formula & symmetry & theory & result \\
\hline
DyNaS2 & No. 166 & r2SCAN+rVV10 & enthalpy of formation -2.17 eV per atom \\
Si3As4 & P-43m & DFT (r2SCAN) & magnetic moment per atom 0.00 μB per atom \\